Simulation summary

## surface reaction Me-amd(ads) + H2O(ads) → HMe-amd(ads) + OH(ads) on Ru(0001), HMe-amd: N,N'-dimethylacetamidine, Me-amd: N,N'-dimethylacetamidinate
harmonic transition-state theory on r2SCAN+rVV10//rev-vdW-DF2 results
remark: the same calculation in rev-vdW-DF2 missed its lab check on barriers
lg(kf/s⁻¹) at 200 °C, site-normalised, unit coverages: 9.6
lg(kf/s⁻¹) at 300 °C, site-normalised, unit coverages: 9.7
lg(kf/s⁻¹) at 400 °C, site-normalised, unit coverages: 9.8
log10 of the reverse rate constant in s⁻¹ at 300 °C, per site at unit coverages: 10.4

## the reaction CH2C(C)O* + O* → CHC(C)O* + OH* on Mo(321)
harmonic transition-state theory on rev-vdW-DF2 results
remark: this method missed its lab check on barriers
lg(kf/s⁻¹) at 200 °C, site-normalised, unit coverages: 0.4
lg(kf/s⁻¹) at 300 °C, site-normalised, unit coverages: 2.5
lg(kf/s⁻¹) at 400 °C, site-normalised, unit coverages: 4.1
log10 of the reverse rate constant in s⁻¹ at 300 °C, per site at unit coverages: 4.9

## H-transfer step from adsorbed PH3 to the Rh(211) surface, PH3* → PH2* + H*
harmonic transition-state theory on RPBE//rev-vdW-DF2 results
remark: the saddle is mainly another motion than the bond's breaking
log10 of the rate constant of the forward reaction in s⁻¹ at 200 °C: 9.1
log10 of the rate constant of the forward reaction in s⁻¹ at 300 °C: 9.6
log10 of the rate constant of the forward reaction in s⁻¹ at 400 °C: 10.0
log10 of the reverse rate constant in s⁻¹ at 300 °C, per site at unit coverages: 1.9
log10 of the probability of reaction per surface impingement from the gas at 300 °C: 0.0

## the reaction Ir(EtCp)(cod)* → Ir(cyclo[C(CHCH3)CHCHCHCH])(cod)* + H* on Ir(211), cod: 1,5-cyclooctadiene
harmonic transition-state theory on RPBE//rev-vdW-DF2 results
log10 of the rate constant of the forward reaction in s⁻¹ at 200 °C: 5.6
log10 of the rate constant of the forward reaction in s⁻¹ at 300 °C: 7.0
log10 of the rate constant of the forward reaction in s⁻¹ at 400 °C: 8.0
log10 of the reverse rate constant in s⁻¹ at 300 °C, per site at unit coverages: -5.8
log10 of the probability of reaction per surface impingement from the gas at 300 °C: -7.6

## SiCl4* dissociation to SiCl3* and Cl* on Mo/Si-terminated t-MoSi2(110)
harmonic transition-state theory on rev-vdW-DF2 results
remark: this method missed its lab check on barriers; the barrier may be too low, as DFT didn't follow the whole path
log10 of the rate constant of the forward reaction in s⁻¹ at 200 °C: 9.4
log10 of the rate constant of the forward reaction in s⁻¹ at 300 °C: 9.9
log10 of the rate constant of the forward reaction in s⁻¹ at 400 °C: 10.3
log10 of the reverse rate constant in s⁻¹ at 300 °C, per site at unit coverages: 5.7
log10 of the probability of reaction per surface impingement from the gas at 300 °C: 0.0